Calculations on Mg2CdZn2S5 (I-4m2) with DD-r²SCANH with spin-orbit coupling yield an excess of the least direct gap over the band gap by DD-r2SCANH of 0.00 eV.
Calculations on sodium arsenide (P6_3/mmc) with HSE06 yield a calculated least direct gap of 0.78 eV and a calculated band gap with spin-orbit coupling of 0.69 eV.
With HSE06, we obtain for La2CuAlO6 (R-3) a calculated least direct gap of 2.46 eV and a calculated band gap with spin-orbit coupling of 2.39 eV.
With HSE06, as a correction to r²SCAN+rVV10, we obtain for Gd3RuO7 (101) (Cmcm) (remark: the crystal distorts in a learned potential) an ionisation energy by HSE06 of 6.95 eV and an electron affinity by HSE06 at the most stable face of 4.79 eV.
Calculations on Lu15NiScTi7O40 (P1) with r2SCAN yield a shear modulus of 54 GPa and a Young's modulus of 143 GPa.
Calculations on GaNb4S8 (R3m) with r2SCAN (remark: the magnetic order is undecided) yield a largest atomic moment of 0.31 μB, a magnetisation of 0.05 T and a lead of parallel spins over the best other order of -1 meV per magnetic atom.
Calculations on MnPdTeO6 (0001) (P-31c) with r2SCAN yield a surface energy of 0.76 J/m2.
Calculations on LiZr2TaN4 (P4/mmm) with r2SCAN yield a shear modulus of 188 GPa and a Young's modulus of 457 GPa.
With r2SCAN, we obtain for MgZnAl4O8 (F-43m) a calculated least direct gap of 5.27 eV.
Calculations on Sc2Mo6N9 (P6_3/mcm) with r2SCAN yield a density of 7.35 g/cm³, a cohesive energy of 5.99 eV/atom and a states at Fermi level of 0.229 per eV per atom.
Calculations on Ti13W2O32 (C2) with r2SCAN yield an electronic permittivity by r2SCAN of 5.84.
With HSE06, we obtain for Te3SO12 (P21) a calculated band gap of 2.10 eV.
With r²SCAN+rVV10, we obtain for Rb2La5In2Te6 (P-3m1) a calculated band gap of 0.00 eV.
With a learned potential, on a structure that the potential relaxed and DFT didn't, we obtain for Ti3Ni6Si2 (Im-3m) a volume by a learned potential, on a structure that it relaxed and DFT didn't of 12.40 Å³ per atom, a formation energy by a learned potential, on a structure that it relaxed and DFT didn't of -0.530 eV per atom and an energy above rivals by a learned potential, on a structure that it relaxed and DFT didn't of 104 meV per atom.
Calculations on NaLaTe2 (R-3m) with DD-r²SCANH with spin-orbit coupling yield a calculated band gap of 2.22 eV.
With r2SCAN, we obtain for fluor-topaz (Al2SiO4F2) a calculated least direct gap of 6.93 eV.
Calculations on W7ReSi4 (P4/mmm) with r2SCAN yield a volume of 14.6 Å³/atom.
Calculations on Cu2ReCl6 (P21/c) with r²SCAN+rVV10 yield a largest atomic moment of 1.72 μB, a magnetisation of 0.00 T and a lead of parallel spins over the best other order of -20.8 meV per magnetic atom.
With r2SCAN, we obtain for Ti6Pd7Al16 (I4mm) an energy of formation of -0.66 eV/atom.
Calculations on CdZnIn2Ga2Sn2As4P4 (P1) (non-spin-polarized) with r²SCAN+rVV10 yield a volume of 24.4 Å³/atom.
Calculations on Ti7WC8 (P6_3/mmc) with r2SCAN yield a net moment of 0.00 μB/atom.
Calculations on K3Ni2IO9 (P6_3/mmc) with r²SCAN+U yield an energy of formation of -1.04 eV/atom.
Calculations on Co9Ga8Sb2 (P4/mmm) with r2SCAN (remark: the magnetic order is undecided) yield a net moment of 0.06 μB/atom.
With r2SCAN, we obtain for the (110) surface of Ir4Ga3Al (Im-3m) a surface energy of 1.32 J/m2.
With r2SCAN, we obtain for the (110) surface of FeGe (P4/mmm) a work function of 4.34 eV.
With r2SCAN, we obtain for SnTaO3 (C2) a calculated band gap of 0.00 eV.
Calculations on Cu2Zn2Ge3I12 (P-1) with r²SCAN+rVV10 yield a volume of 34.0 Å³/atom.
Calculations on CeCdF6 (R-3) with DD-r²SCANH with spin-orbit coupling yield a calculated band gap of 8.26 eV.
With r2SCAN, we obtain for RhSiP (110) (Pmn2_1) a work function of 4.97 eV.
With r2SCAN, we obtain for KNi2Ga4 (P4/mmm) an energy of formation of -0.13 eV/atom.
Calculations on InIr3Te2S3 (P2_12_12_1) with HSE06 yield a calculated least direct gap of 0.92 eV.
With r²SCAN+rVV10, we obtain for AgCuCdGeSe4 (I-4) a net moment of 0.00 μB/atom.